Simulation summary

compound	system	functional	remark	result
Ir6/Ag(111)	most favorable adsorption geometry found, cluster unreacted with the surface	r²SCAN+rVV10	this method missed its lab check	binding energy per atom relative to isolated adatoms (positive = bound) 2.15 eV; formation energy per atom relative to the bulk metal 2.14 eV; cohesive energy per atom of the adsorbed cluster, including its bonding to the surface, vs. free atoms (positive = bound) 5.44 eV; energy required to break up into separate 4- and 2-atom clusters on the surface 3.34 eV; energy required to break up into separate 3- and 3-atom clusters on the surface 4.14 eV
cyclo[CCHCHCHCH] adsorbed on Si-terminated C49-TiSi2(021) (axes a < c < b)	-	optB88-vdW//rev-vdW-DF2	the same calculation in rev-vdW-DF2 missed its lab check	formation energy ΔE_f with respect to gaseous CH4 and H2 5.53 eV